DFT results

crystal & system & functional & remark & result \\
\hline
the Σ3 (110)/(114)[1-10] asymmetric tilt grain boundary in bcc Mo & - & RPBE & the same calculation in r2SCAN missed its lab check & specific grain boundary energy 1.528 J m⁻² \\
bare (0001) surface of α-Al$_{2}$O$_{3}$ & surface Al atom (bonded to 3 O, and to C of the adsorbate; 0.4 Å above the adsorbate-free surface's top heavy atom) beside reacted GaEt3 (split into C4H10Ga (on Al and O) and C2H5 (on Al)), adsorption density 0.73 nm⁻² & HSE06 ΔSCF on r2SCAN+rVV10 geometries & its lab check passed, but had no case like this; other products may be lower & Al 2p3/2 BE shift from the substrate signal -0.02 eV \\
(0001) surface of wurtzite CoO bearing 5.7 bridging OH groups per square nanometre, representing cobalt native oxide & reaction [C2H3O2]* + HfCl4 → Cl* + [C2H3O2]HfCl3* at a full inhibitor layer of acetic acid (bound by AcOH + OH* → C2H3O2* + H2O; 5.7 per nm²), less one molecule per cell,, in-plane cell area 1.40 nm², pressure of the gas 10 Pa & transition-state theory on rev-vdW-DF2//r2SCAN+rVV10 & not checked against measurements; from a constrained structure, not a true saddle; other bonds change too; the constraint may raise the top; the product can fall back, so it assumes a further step that takes 1 s; this method nearly closes the oxide's gap; with estimated vibrations & log10 of the net turnover frequency in s⁻¹ at 150 °C, neglecting competing reactions -10.1; log10 of the net turnover frequency in s⁻¹ at 250 °C, neglecting competing reactions -5.7; log10 of the net turnover frequency in s⁻¹ at 350 °C, neglecting competing reactions -4.1 \\
Ga-Zn-O in the amorphous phase (Ga:Zn at. ratio 1:5) & Zn atom (neighbours O at 1.96, 1.97, 1.98 and 2.05 Å; H at 1.84 Å; nearest metal Zn at 2.89 Å; 1.84 Å from the defect) at interstitial H (charge 0; as H on metal; nearest metals Zn at 1.8 Å, Zn at 1.8 Å, Zn at 2.7 Å, Zn at 2.9 Å and Zn at 2.9 Å) & HSE06 on r2SCAN geometries & a learned potential made the glass; this form is never the stable one in HSE06 & s-projected atomic spin population (PAW sphere) -0.010 electrons; p-orbital spin population in the atom's PAW sphere -0.001 electrons; net spin of d character in the atom's projector augmented-wave sphere 0.054 electrons \\
low-cristobalite SiO$_{2}$ (101) facet terminated by single silanols at 4.9/nm² & C atom (in C12H33N4Ti; bonded to 2 H, N and C; C-N 1.49 Å, C-C 1.52 Å) of reacted Ti(NEtMe)4 (turned into C12H33N4Ti (with H from the slab, on O)), adsorption density 0.61 nm⁻² & HSE06 ΔSCF on r2SCAN+rVV10 geometries & its lab check passed, but had no case like this; other products may be lower & C 1s core-electron binding energy (CEBE) from the adsorbate-free substrate's vacuum level on a scale anchored to one measured line 291.39 eV \\
amorphous HfO$_{2}$ film surface with an areal OH density of 6.7/nm² & reaction Ru(cymene)(chd) → Ru(cymene)* + chd (Ru(cymene)(chd) = (1,3-cyclohexadiene)(p-cymene)ruthenium), lateral cell area: 1.19 nm² & r2SCAN+rVV10 & not checked against measurements; one patch of a glass that a learned potential made & ΔE, separated reactants → adsorbed products 1.46 eV; overall reaction energy, separated reactants to separated products 2.00 eV; reaction energy between isolated reactants and isolated products, surface annealed 1.54 eV; desorption energy E$_{des}$ of the gas-phase product 0.55 eV \\
isolated neutral S–Os atom pair & spin-polarized (unrestricted), lowest state found & scalar-relativistic r2SCAN & - & S² expectation value at an internuclear distance of 1.3 Å 0.00; S² expectation value at an internuclear distance of 1.4 Å 0.00; S² expectation value at an internuclear distance of 1.5 Å 0.00; S² expectation value at an internuclear distance of 1.6 Å 0.00; S² expectation value at an internuclear distance of 1.8 Å 2.02; S² expectation value at an internuclear distance of 2 Å 6.04 \\
free-standing TiO$_{2}$ in the rutile structure (P42/mnm, (110) slab, thickness = 4 cation layers) & in-plane lattice: relaxed, reference area: as cut, surfaces: bare & one-shot HSE06 on r2SCAN+rVV10 orbitals and geometries & not checked against measurements; the k-mesh can miss a band edge & energy from the valence band maximum to the vacuum level (average of both surfaces) 8.44 eV \\
SiCl$_{4}$ adsorbed at the hydroxylated (111) facet of bixbyite-structured In$_{2}$O$_{3}$ bearing 3.4 bridging OH groups per nm² & coverage 0.56 per nm², reacted: split into SiCl3 (on O) and Cl (on In), 1 Si-Cl bond opened & RPBE-D3//r2SCAN+rVV10 & not checked against measurements; other products may be lower & ΔE$_{ads}$, reactive, from the gas phase (exothermic < 0) -2.28 eV \\
Hf$_{0.5}$Zr$_{0.5}$O$_{2}$:La,Ga (P21/c monoclinic), La on 6.25% and Ga on 6.25% of cation sites, compensating vacancies on 3.12% of O sites & zero pressure, one Hf$_{14}$Zr$_{14}$La$_{2}$Ga$_{2}$O$_{62}$ SQS & DFT-PBEsol & not checked against measurements & relative energy with respect to the ferroelectric Pca2_1 phase -28.7 meV per formula unit \\
otherwise H-covered 4H-SiC(000-1) & reaction C2H4(g) → C2H4* (addition to dangling bonds; one C atom bonds to each site) at two neighbouring top atoms (bare C and bare C), 0.98 nm² cell & rev-vdW-DF2//r2SCAN+rVV10 & r2SCAN+rVV10 missed its lab check on barriers; a spin crossing wasn't calculated; a structure isn't fully relaxed; its electronic state is in doubt & activation energy with respect to the adsorbed reactant -0.09 eV; overall energy barrier (largest rise from any state to a later one) 0.00 eV \\
amorphous Si3N4 with 4.3 NH2 and 4.3 NH per nm² & reaction Mo(CO)6 → Mo(CO)5* + CO at a full inhibitor layer of butanal (bound by butanal → C4H8O*; 0.9 per nm²), 1.16 nm² cell & r2SCAN+rVV10 & not checked against measurements; its edge-sharing tetrahedra may be unusually reactive; one patch of a glass that a learned potential made; the slab has a lower form & transition-state energy relative to the separated reactants 0.58 eV; energy barrier with respect to the adsorbed state 1.17 eV; change in transition-state energy due to the inhibitor (inhibited − uninhibited, most favorable site on each) 0.04 eV; ΔE, separated reactants → adsorbed products 0.02 eV; overall reaction energy, separated reactants to separated products 0.17 eV \\
Hf$_{0.5}$Zr$_{0.5}$O$_{2}$ in the polar orthorhombic Pca2_1 structure with Al replacing 12.5% and Ge replacing 6.25% of the cations, charge-balanced by vacancies on 3.12% of the O sites & zero pressure, one Hf$_{13}$Zr$_{13}$Al$_{4}$Ge$_{2}$O$_{62}$ SQS & r2SCAN+rVV10 & the polar phase is strongly distorted & volume per cation 33.09 Å3; average anion off-centering along the polar direction, relative to the fluorite sites 0.174 Å \\
clean (110) surface of tungsten & reaction SiH2(NEt2)2 → SiH(NEt2)2* + H* (SiH2(NEt2)2 = bis(diethylamino)silane), in-plane cell area 1.13 nm², pressure of the gas 10 Pa & transition-state theory on optB88-vdW//r2SCAN+rVV10 & r2SCAN+rVV10 missed its lab check on sticking probabilities; assumes that the H is carried off; crowded by its periodic images & log10 of the net turnover frequency in s⁻¹ at 150 °C, neglecting competing reactions 4.3; log10 of the net turnover frequency in s⁻¹ at 250 °C, neglecting competing reactions 4.2; log10 of the net turnover frequency in s⁻¹ at 350 °C, neglecting competing reactions 4.2; log10 of the net turnover frequency in s⁻¹ at 450 °C, neglecting competing reactions 4.2 \\
glassy InGaZnO$_{4}$ & O atom (bonded to 2 In and 2 Zn; 2.78 Å from the defect) at interstitial H (charge +1; as a hydroxyl; nearest metals Ga at 2.4 Å, Zn at 2.5 Å, Zn at 2.7 Å, Zn at 2.8 Å and Ga at 2.9 Å) & DFT-r2SCAN & such values missed their lab check; a learned potential made the glass; includes a lasting rearrangement of the glass & ¹⁷O quadrupole coupling C_Q (eQV_zz/h) 3.06 MHz; EFG asymmetry parameter η 0.46 \\
amorphous organosilicate dielectric (SiCOH) containing one -CH3 group per silicon atom (simulated as Si$_{22}$C$_{22}$O$_{33}$H$_{66}$) & one CH4 molecule & transition-state theory on r2SCAN on r2SCAN+rVV10 geometries & not checked against measurements; the glass is a bond-switching model; uncertain by an order of magnitude or more; a real film may be far more permeable; in some cells what the saddle joins is unconfirmed, or the top is approximate, as no saddle converged, or the gas only turns or shifts at the saddle, or a lower path may be missing, or one of the path's saddles is unconfirmed, so the barrier may be too low & log₁₀[P/(mol m⁻¹ s⁻¹ Pa⁻¹)] for the dilute gas at 25 °C, 5-cell median -24.1; log₁₀[P/(mol m⁻¹ s⁻¹ Pa⁻¹)] for the dilute gas at 200 °C, 5-cell median -20.4; log₁₀[P/(mol m⁻¹ s⁻¹ Pa⁻¹)] for the dilute gas at 400 °C, 5-cell median -18.5 \\